CaYAl4 in F-43m
functional: r2SCAN
E_f: -0.5 eV atom⁻¹

TaW3 in Fm-3m
functional: r2SCAN
K0: 292 GPa

silver ditungstate in P-1
functional: r2SCAN
K0: 66 GPa

ordered In0.5Al0.5Se in I4/mcm
functional: r2SCAN
cell volume per atom: 26 Å³/atom

SmPdGa3 in I-4m2
functional: r2SCAN
E_f: -0.8 eV atom⁻¹

chalcopyrite CdSiAs2 in I-42d
functional: MPB, on r²SCAN+rVV10 with the gap of HSE06
min. pitch of two adjacent waveguides operating at 1550 nm: 1052 nm

Pr2InN in Cmcm
functional: r2SCAN
E_f: -1.0 eV atom⁻¹

scheelite-type terbium chromate(V)
functional: r²SCAN+U
modulus of rigidity (G): 63 GPa
modulus of elasticity: 167 GPa

ordered Mg0.5Cd0.5Ag in Fm-3m
functional: r2SCAN
density: 8.01 g/cc
energy above the lowest-energy combination of other phases: -8 meV per atom
cohesive energy Ec: 2.28 eV atom⁻¹
density of states at the Fermi level: 0.26 per eV per atom

Y3Cu2Ga9(130) in Immm
functional: r2SCAN
surface energy: 1.0 J/m^2

Ba2ZnTeO6 in C2/m
functional: HSE06
calculated direct gap Eg^dir: 3.85 eV

Sc2SbTe in R-3m
functional: r2SCAN
bandwidth of hyperbolic dispersion: 0.00 eV
chroma √(a*² + b*²): 2
CIE L*: 65
red–green coordinate a*: -2
b* value: -1
lowest principal plasma energy: 3.77 eV

Co3Ni4 in I4/mmm
functional: r2SCAN
total magnetic moment per atom: 1.2 Bohr magnetons per atom

AlSiCN in Pmn21
functional: r2SCAN
density: 3.24 g/cc
energy above the lowest-energy combination of other phases: 53 meV per atom
cohesive energy Ec: 6.08 eV atom⁻¹

Sc2Al3 in Fdd2
functional: r2SCAN
K0: 83 GPa

Bi8Te3 in R-3m
functional: r²SCAN+D4
density: 8.75 g/cc
energy above the lowest-energy combination of other phases: 6 meV per atom
density of states at the Fermi level: 0.05 per eV per atom

K2MgGeTe4(100) in I-42m
functional: r²SCAN+rVV10
surface energy: 0.3 J/m^2

BaCu2GeS4 in P3121
functional: AMSET without the carriers' screening of phonons (r²SCAN's bands fitted to HSE06's, with spin-orbit coupling)
POP share of the total hole scattering rate at 900 K (pure crystal): 99 %
AMSET peak σS² along the most favorable axis divided by σS² along the least favorable axis at equal p-type doping and 900 K: 1.7
AMSET best-axis power factor S²σ at optimal hole doping at 900 K: 5.4 μW/(cm K²)
AMSET-predicted p-type electrical conductivity at a carrier density of 10¹⁹ cm⁻³ and T = 900 K: 5 S/cm
AMSET-calculated mobility at 900 K for a hole concentration of 10¹⁹ cm⁻³: 3 cm²/(V s)

(H3O)2TiF6 in P41212
functional: HSE06 with spin-orbit coupling
HSE06 band gap including spin-orbit coupling: 7.12 eV
HSE06 spin splitting at the valence band maximum: 0.000 meV
HSE06 k-linear spin-splitting coefficient at the VBM: 0.00 eV Å
relative weight of the Rashba component in the HSE06 valence-band-edge spin texture: 0.00 %
HSE06 spin splitting at the conduction band minimum: 0.000 meV
valley splitting at the valence band maximum (HSE06): 0.000 meV

RhPd4 in I4/m
functional: r2SCAN
cell volume per atom: 15 Å³/atom

Na4SnO3 in Cc
functional: HSEsol
clamped-ion dielectric permittivity ε(∞): 3.34
lowest zone-centre optical mode frequency: 82 cm-1
ω_max(Γ) with LO–TO splitting: 634 cm-1

AlV2O6 in P21, temperature: 300
functional: HSE06
remark: without scattering by spins
largest principal value of the lattice thermal conductivity tensor at room temperature (HSE06, phonon BTE): 9.75 W/(m·K)
directionally averaged lattice thermal conductivity κL of the isotopically pure crystal at room temperature from the HSE06 phonon BTE: 6.99 W/(m·K)
phonon thermal conductivity along a at room temperature from the BTE with HSE06 force constants: 5.63 W/(m·K)
κL along b at room temperature (BTE, HSE06): 5.58 W/(m·K)
HSE06 lattice thermal conductivity κ_lat in the c direction at room temperature from the phonon Boltzmann equation: 9.75 W/(m·K)

Ti4CuO2 in P21/m, no spin
functional: r2SCAN
density: 5.57 g/cc
cohesive energy Ec: 5.63 eV atom⁻¹
density of states at the Fermi level: 0.591 per eV per atom

Mn13Fe2(01-1) in P-1
functional: r2SCAN
surface energy: 1.7 J/m^2